1. monoclinic Zn<sub>2</sub>P<sub>2</sub>O<sub>7</sub> (space group P2<sub>1</sub>/c, No. 14): MACE-MPA-0 (machine-learned potential) formation energy -2.1 eV/atom [experimental value: Zn2P2O7 (C2/c): formation enthalpy -600 kcal/mol (single crystal, 298.15 K)]